First-principles data

With RPBE ΔSCF on r2SCAN+rVV10 geometries, we obtain for a surface Ta atom (bonded to 4 N, and to O of the adsorbate; 0.1 Å below the adsorbate-free surface's top heavy atom) beside adsorbed atomic O on bare, distorted (100) surface of cubic TaN (coverage 0.65 × 10¹⁴ cm⁻²) (remark: its lab check passed, but had no case like this; the thin slab distorts; the surface is metastable, as it has a lower form; a lower magnetic state wasn't used; the slab is probably too thin, so it may be 0.4 eV off; its calibration, in a metal, may not carry over; a bond of the surface opens) a Ta 4f7/2 core-level binding energy (CLBE, Fermi-level reference, aligned to one measured peak) of 23.94 eV. With r2SCAN ΔSCF on r2SCAN+rVV10 geometries, we obtain for a surface Ta atom (bonded to 10 Ta, and to O of the adsorbate; 0.1 Å above the adsorbate-free surface's top heavy atom; one of 7 alike) beside reacted RuO4 (split into ORu (on Ta) and 3 × O (on Ta)) on bare Ta(110) (coverage 0.81 per nm²) (remark: its lab check passed, but had no case like this; other products may be lower) a Ta 4f7/2 core-level binding energy (CLBE, Fermi-level reference, aligned to one measured peak) of 22.30 eV, a Ta 4f7/2 binding energy shift relative to the substrate peak of 0.73 eV, a Ta 4f7/2 CLS in the initial-state approximation, relative to the substrate peak of 0.76 eV and a Ta 4f7/2 core-level shift from the substrate line (final-state part only) of -0.03 eV.